Computed values

With r²SCAN, we obtain for rocksalt strontia a crystallographic density D_x of 5.01 g/cm^3, an energy above the lowest-energy combination of other phases of -831 meV per atom and a cohesive energy of 5.28 eV per atom. When it is measured, the density is 4.99 g/cm³ (cubic, single crystal, 300 K) and the cohesive energy is 5.19 eV per atom. Calculations on Sr4SiP4 (P-43n) with r2SCAN+rVV10 yield a crystallographic density D_x of 3.50 g/cm^3, an energy above the lowest-energy combination of other phases of -59 meV per atom and a cohesive energy of 4.21 eV per atom. With r²SCAN, we obtain for Sc4GeTe3 (Cmmm) a crystallographic density D_x of 5.39 g/cm^3, an energy above the lowest-energy combination of other phases of 15 meV per atom, a cohesive energy of 4.62 eV per atom and a DOS(E_F) of 0.49 per eV per atom. Calculations on monoclinic tellurium pentoxide (P2_1, no. 4) with r²SCAN yield a crystallographic density D_x of 5.58 g/cm^3, an energy above the lowest-energy combination of other phases of -7 meV per atom and a cohesive energy of 3.68 eV per atom. As measured, it has a density of 5.69 g/cm³. Calculations on defect chalcopyrite cadmium indium telluride (I-4, no. 82) with r2SCAN+rVV10 yield a crystallographic density D_x of 5.73 g/cm^3, an energy above the lowest-energy combination of other phases of -18 meV per atom and a cohesive energy of 2.85 eV per atom. Experimentally, it has a density of 5.9 g/cm³ (defect chalcopyrite). With r2SCAN+rVV10, we obtain for rocksalt calcium sulphide (Fm-3m, no. 225) a crystallographic density D_x of 2.62 g/cm^3, an energy above the lowest-energy combination of other phases of -400 meV per atom and a cohesive energy of 5.13 eV per atom. When it is measured, the density is 2.602 g/cm³ (oldhamite, X-ray) and the cohesive energy is 228 kcal/mol (298 K). Calculations on rhombohedral Pb3SnTe4 (R-3m, no. 166) with r2SCAN+rVV10 yield a crystallographic density D_x of 7.73 g/cm^3, an energy above the lowest-energy combination of other phases of 3 meV per atom and a cohesive energy of 3.28 eV per atom. With r²SCAN, we obtain for hcp elemental iron a crystallographic density D_x of 7.62 g/cm^3, a cohesive energy of 4.50 eV per atom and a DOS(E_F) of 1.037 per eV per atom. Measurements on it find a density of 8.28 g/cm³ (ϵ (hcp), 300 K, high-pressure phase, extrapolated to zero pressure). Measurements on Fe (bcc, Im-3m) find a cohesive energy of 4.28 eV per atom (extrapolated to 0 K). Calculations on rhombohedral Mg2ScCr3S8 (R-3m, no. 166) with r²SCAN yield a crystallographic density D_x of 3.07 g/cm^3, an energy above the lowest-energy combination of other phases of 21 meV per atom and a cohesive energy of 4.40 eV per atom. Calculations on orthorhombic potassium aurate(III) (Pmmm, no. 47) with r2SCAN+rVV10 yield a crystallographic density D_x of 7.23 g/cm^3, an energy above the lowest-energy combination of other phases of -124 meV per atom and a cohesive energy of 3.55 eV per atom. When KAuO2 (Pmmm) is measured, the density is 7.06 g/cm³ (X-ray powder diffraction). With r2SCAN+rVV10, we obtain for Ba2ZnIn7 (P-4m2) a crystallographic density D_x of 6.66 g/cm^3, an energy above the lowest-energy combination of other phases of 22 meV per atom, a cohesive energy of 2.94 eV per atom and a DOS(E_F) of 0.30 per eV per atom. With r²SCAN, we obtain for monoclinic NaLaScSbO6 (Pc, no. 7) a crystallographic density D_x of 5.60 g/cm^3, an energy above the lowest-energy combination of other phases of 5 meV per atom and a cohesive energy of 5.67 eV per atom.